Calculated properties

## monoclinic (P21/c) HfO2 with Pr on 6.25% of the cation sites and compensating vacancies on 1.56% of the O sites, stress-free, one quasi-random Hf30Pr2O63 cell
DFT (LDA) results
remark: not checked against measurements
energy relative to the polar orthorhombic Pca2_1 phase: -24.3 meV per formula unit

## rutile TiO2 (P42/mnm), Co on Ti's site, net spin 4 μB at charge -1 and 3 μB at charge -2
DD-r²SCAN results
remark: the spin is unsure; depends on the cell's size; the host also self-traps holes; such values missed their lab check
PL FWHM (0 K, hole capture, initial charge -2): 0.50 eV

## BN (F4̄3m), Zn dopant on a B site, net charge -1 e
PBEsol (partly with r²SCAN force constants) + T-matrix results
remark: not checked against measurements; the defect's scattering is probably a little low; a charged defect's resonance can depend on the cell's size
lowest phonon scattering resonance frequency (sharp or broad) from phase-shift analysis: 6.8 THz

## amorphous Si3N4 with F and NH surface densities of 4.3 and 4.3 nm⁻², respectively, etch step (*N)2(*NH)SiF + HF(g) + NH3(g) → (*N)2SiF2···*NH2 + NH3(g) (HF adding across the Si-N back bond (to *NH), with NH3 as the proton's relay), at the Si that starts bonded to F at 1.59, N at 1.69, N at 1.80 and N at 1.84 Å, 1.16 nm² cell
HSE06-D3(BJ)//r²SCAN+rVV10 results
remark: not checked against measurements; one patch of a glass that a learned potential made; one site of one small amorphous model; the surface is metastable, as it has a lower form
total binding energy of the two coadsorbed reactants relative to the free molecules and surface (negative if bound): -1.38 eV

## amorphous indium gallium oxide with an atomic In:Ga ratio of 2:1, In atom (bonded to 4 O and 1 H; to 6 O without the defect; 2.00 Å from the defect) at interstitial H (charge -1; as H on metal; nearest metals In at 1.8 Å, In at 2.0 Å, Ga at 2.4 Å, Ga at 3.3 Å and Ga at 3.6 Å)
LAK on r²SCAN geometries results
remark: such values missed their lab check, which had only other elements; a learned potential made the glass; usually not the lowest form at this charge
¹¹⁵In C_Q: -302 MHz

## Pt_6/ML-MoSe2 (ML = monolayer), lowest form found, unreacted with the surface
rev-vdW-DF2 results
remark: the same calculation in r2SCAN+rVV10 missed its lab check; the program warned about an electronic state
energy to remove one atom from the cluster as an isolated adatom: 1.60 eV
mean adsorption energy per atom relative to free atoms (positive = exothermic): 3.98 eV

## amorphous In-Ga oxide (In:Ga = 1:2), O atom (bonded to 2 In and 1 Ga; 3.81 Å from the defect) at interstitial H (charge -1; as a hydroxyl; nearest metals Ga at 2.3 Å, Ga at 2.5 Å, In at 2.5 Å, Ga at 2.9 Å and In at 3.0 Å)
DFT-r2SCAN results
remark: not checked against measurements; a learned potential made the glass; metals trap two of the electrons, and in HSE06 such forms are almost never as stable as charge +1; includes a lasting rearrangement of the glass; without the cell's charged background, about 0.2 eV higher per unit of positive charge; with the core hole its sign may differ
initial-state O 1s core-level binding energy shift relative to the O average in the defect-free film: -0.48 eV
initial-state O 1s core-level binding energy shift relative to the same atom in the defect-free structure: 0.00 eV

## H-terminated Si(110) (one H per surface Si atom), ordered monolayer of the alkyne C8H6 (Si-H* + R-C≡CH → Si-CH=CHR*, R = phenyl), 3.19 molecules per nm², 2 per cell
rev-vdW-DF2 results
remark: this kind of calculation missed its lab check; such tilts were far too large
mean chain tilt from the substrate normal: 37 deg

## bare AlN(10-10), surface Al atom (bonded to 4 N, and to Ga of the adsorbate; 1.0 Å below the adsorbate-free surface's top heavy atom) beside reacted GaEt3 (split into C4H10Ga (on Al and N) and C2H5 (on Al)), coverage 1.08 per nm²
PBEsol ΔSCF on r²SCAN+rVV10 geometries results
remark: its lab check passed, but had no case like this; its calibration, in a metal, may not carry over; other products may be lower
Al 2p3/2 BE (vs. E_vac of the adsorbate-free surface, one-point calibration to experiment): 77.68 eV

## R-type WGe2N4 bilayer with AbBcBbA BcCaCcB stacking, sites lettered from the bottom, anions in capitals
rev-vdW-DF2 with spin-orbit coupling results
remark: not checked against measurements
ΔV (electrostatic potential averaged over atomic sites, top layer − bottom layer): 107.5 mV

## Sb-substituted InAs (F-43m, 1.56% Sb occupancy on the As site, 2.8×10²⁰ cm⁻³), periodic array of neutral dopants, at the undoped r2SCAN+rVV10 lattice, no spin-orbit coupling
LAK on r²SCAN geometries results
remark: not checked against measurements
host-core-aligned shift of the valence band maximum (VBM) with doping: 0.021 eV
valence-band-edge spectral weight after doping: 98 %
proportion of the VBM wavefunction residing on Sb: 3.7 %
EC(doped) − EC(undoped) with the host cores aligned: 0.020 eV
remaining spectral weight at the bottom of the conduction band: 99 %
Sb character of the CBM: 0.6 %

## one Nb atom on suspended single-layer 1T-SnS2 with a closest-spaced pair of V_S, one per face
HSE06+rVV10 on r²SCAN+rVV10 geometries results
remark: not checked against measurements; a trap on the path costs more to leave
energy barrier for passing through the monolayer from the landing site: 1.90 eV

## amorphous In-Ga-Zn oxide (In:Ga:Zn = 1:3:6), Zn atom (bonded to 4 O; 2.52 Å from the defect) at an O vacancy holding one H (charge -1; as H on metal; the missing O was bonded to 2 Ga and 1 Zn; nearest metals Ga at 1.7 Å, Zn at 1.9 Å, Ga at 2.5 Å, Zn at 3.2 Å and Ga at 3.3 Å)
LAK on r²SCAN geometries results
remark: such values missed their lab check; a learned potential made the glass; it may ionize in a larger cell; metals trap two of the electrons, and in HSE06 such forms are almost never as stable as charge +1; the sign means little, as η is near 1
QCC C_Q for Zn-67: 34.4 MHz

## Ru(0001)-(2×2) with 0.25 ML of O in hcp sites, surface O atom (bonded to Ru, and to C of the adsorbate; 0.8 Å above the adsorbate-free surface's top heavy atom) beside reacted dicobalt hexacarbonyl tert-butylacetylene (split into C12H9Co2O6 (on O and Ru) and H (on Ru)), coverage 0.57 per nm²
RPBE ΔSCF on r²SCAN+rVV10 geometries results
remark: its lab check passed, but had no case like this; other products may be lower
EB(O 1s) (EF = 0, calibrated to one experimental line): 530.63 eV

## OH-terminated m-HfO2(001) (7.6 bridging OH nm⁻²), Sn atom (in C8H25N4Sn; bonded to 4 N, and to 2 O of the surface) of reacted Sn(NMe2)4 (turned into C8H25N4Sn (with H from the slab, on Hf and O)), coverage 0.95 per nm²
PBEsol ΔSCF on r²SCAN+rVV10 geometries results
remark: not checked against measurements; other products may be lower
Sn 3d5/2 binding-energy shift from the gas-phase Sn(NMe2)4 reference (Sn bonded to 4 N): 0.03 eV

## 6-layer WSe2 multilayer stacked AbA BcB CaC AbA BcB AbA from the bottom up, sites lettered from the bottom, anions in capitals
optB86b-vdW results
remark: not checked against measurements; sensitive to the choice of valence shells
interlayer spacing between layers 1 and 2 from the bottom (nearest atomic planes): 3.197 angstrom
interlayer spacing between layers 2 and 3 from the bottom (nearest atomic planes): 3.198 angstrom
interlayer spacing between layers 3 and 4 from the bottom (nearest atomic planes): 3.199 angstrom
interlayer spacing between layers 4 and 5 from the bottom (nearest atomic planes): 3.198 angstrom
interlayer spacing between layers 5 and 6 from the bottom (nearest atomic planes): 3.197 angstrom

## sapphire (Al2O3), Ge_Al-Ge_Al, charge 0, atom: Ge with 6 O at 2.04 to 2.39 Å, part of the defect
PBEsol ΔSCF on r²SCAN geometries results
remark: such values missed their lab check
ΔEB(Ge 2p) relative to Ge_Al (q = +1): -2.33 eV

## Ni3Si (Pm-3m), interstitial Os
DFT-r2SCAN results
remark: not checked against measurements; it pushes an atom of Ni off its site
solution energy of Os relative to bulk Os: 4.87 eV

## bare NiAl(110) surface, ordered monolayer of the carboxylic acid C13H23F3O2 (R-COOH → RCOO* + ½ H2, R = 12,12,12-trifluorododecyl), 4.33 molecules per nm², 1 per cell
BEEF-vdW on rev-vdW-DF2 geometries results
remark: this kind of calculation missed its lab check; such changes were mostly too negative
change in work function after coating (Δφ): -0.33 eV

## reaction of the F⁻ anion with Si(OH)3–N(CH3)SiH3 (model compound for SiCN) that cleaves the Si–N linkage in water, 3 further explicit waters, etchant at 1 mol/L, associative path
ωB97M-V/SMD//B3LYP-D4 results
remark: this method missed its lab check; ωB97M-V's Si-N barriers are far below those from measured etch rates
Gibbs energy of activation at 25 °C taken as the largest increase from the reactants or any preceding minimum: 61.6 kJ/mol
log10 of the per-bond transition state theory rate in s⁻¹ at 25 °C in 1 M etchant: 2.0
Eyring log(k2/M⁻¹ s⁻¹) per bond at 25 °C and infinite dilution: 2.0

## surface reaction SiH2I2(ads) → SiH2I(ads) + I(ads) on Ni/Si-terminated NiSi(111) initially covered with PF3 at 2.6 per nm², 1.16 nm² cell
harmonic transition-state theory on r²SCAN+rVV10//rev-vdW-DF2 results
remark: the same calculation in rev-vdW-DF2 missed its lab check on clean surfaces' barriers; the layer rearranges into a higher form than its reference, and a lower one may exist
log10 kb (s⁻¹ per site, unit coverages) at 300 °C: -7.5

## gaseous ReO3(OH), name: hydroxotrioxorhenium
binary-encounter-Bethe (BEB) theory on G0W0 levels//ωB97X-D3(BJ) results
remark: not checked against measurements
maximum total electron ionization cross section σ_max: 10.6 Å²
incident electron energy at maximum ionization cross section: 96 eV

## gaseous SnCl3(OSiH3), name: trichloro(siloxo)tin
binary-encounter-Bethe (BEB) theory on G0W0 levels//ωB97X-D3(BJ) results
remark: not checked against measurements
total EI cross section (12 eV): 0.0131 Å²
total EI cross section (15 eV): 1.97 Å²
total EI cross section (20 eV): 6.60 Å²
total EI cross section (30 eV): 12.9 Å²
total EI cross section (50 eV): 17.7 Å²
total EI cross section (70 eV): 18.6 Å²

## reaction Cu(hfac)(vtms)* → Cu(hfac)* + vtms* on Al-terminated θ-CuAl2(001) precovered with 1.6 CH3CH(CH2)CH3 per nm², 1.83 nm² cell, hfac: hexafluoroacetylacetonate, vtms: vinyltrimethylsilane, SiC5H12
RPBE//rev-vdW-DF2 results
remark: the layer has a lower arrangement that the search missed; the barrier may be too high, as the path starts above the reactants' lowest state; the saddle has no imaginary mode on a rigid slab; the layer rearranges into a lower form than its reference; the clean surface's value is doubtful
ΔETS relative to the clean surface (gas-phase reference for both): 0.20 eV

## non-crystalline In–Ga–Zn oxide with [In]:[Ga]:[Zn] = 2:1:3, In atom (bonded to 6 O; 3.69 Å from the defect) at interstitial H (charge +1; as a hydroxyl; nearest metals Zn at 2.4 Å, In at 2.5 Å, Zn at 2.7 Å, In at 2.7 Å and Ga at 3.0 Å)
HSE06 on r²SCAN geometries results
remark: such values missed their lab check, which had only other elements; a learned potential made the glass; includes a lasting rearrangement of the glass
¹¹⁵In C_Q: 222 MHz

## aqueous-phase conversion of [Te(C3H2O4)(OH)5]⁻ to [TeO(C3H2O4)(OH)4]²⁻ with release of H⁺, ligand, in any protonation state: malonate
ωB97M-V/C-PCM//B3LYP-D4 with no outer waters and a literature proton hydration energy results
remark: the same calculation in ωB97M-V/SMD missed its lab check
pK_a at 25 °C: 8.8

## α-quartz SiO2 (P3221), Mg on Si's site next to Sn on Si's site, charge -1, spin 1/2, about C1 symmetry
r²SCAN on HSE06 geometries results
remark: HSE06, which gave the structure, may spread the hole too far
total spin population on the Mg atoms: -0.01 electrons
total spin population on the O atoms: 1.01 electrons
total spin population on the Si atoms: 0.00 electrons
total spin population on the Sn atoms: -0.01 electrons

## bare tetragonal W2N(001), of the β-Mo2N type, ordered monolayer of the thiol C8H18S (R-SH → RS* + ½ H2, R = octyl), 5.46 molecules per nm², 1 per cell
rev-vdW-DF2 results
remark: this kind of calculation missed its lab check; such changes were mostly too negative
change in work function after coating (Δφ): -0.90 eV

## reaction AlH3(N(CH3)3)* → AlH2(N(CH3)3)* + H* on Al-terminated Al3Ta(110) precovered with 7.2 CH3 per nm², 1.4 nm² cell
r²SCAN+rVV10//rev-vdW-DF2 results
remark: the same calculation in rev-vdW-DF2 missed its lab check on clean surfaces' barriers; the layer has a lower arrangement that the search missed; any barrier to entering the layer is left out; only an estimate, as no saddle converged
transition-state energy referenced to the vapour-phase reactant: -1.36 eV

## (CH3)2NNH2 adsorbed on Ir(111) precovered with 2.9 CH2CHCH2 per nm², 1.03 nm² cell
rev-vdW-DF2 results
remark: this method missed its lab check on clean surfaces
adsorption energy, with more negative values meaning stronger binding: -1.10 eV
change in E_ads with respect to the pristine surface (positive = less strongly bound): 0.74 eV

## Ge(GeH3)(OH)2-GeH3 + HF reaction in water (Ge-Ge cleavage, Ge cluster model), 6 further explicit waters, etchant at 1 mol/L, associative path
ωB97M-V/SMD//B3LYP-D4 results
remark: this method missed its lab check
electronic energy ΔE of the prereaction complex referenced to the free reactants: -55.6 kJ/mol
electronic energy of the first transition state (Ge-F bond formation) relative to the separated reactants: -9.9 kJ/mol
electronic energy of intermediate 1 (adduct) referenced to the infinitely separated reactants: -19.6 kJ/mol
ΔE‡_elec (separated reactants → TS2, Ge–Ge bond rupture): 52.1 kJ/mol
relative electronic energy of the second intermediate (bond cleaved, new group at the center, separated reactants set to zero): 52.3 kJ/mol
ΔE(TS3, H transfer) relative to isolated reactants: 64.7 kJ/mol

## Re (P63/mmc)
RPBE on rescaled r²SCAN geometries results
remark: not checked against measurements
bulk Sharvin conductance per unit area in the [11-20] direction at 300 K: 1.10 ×10¹⁵ S/m²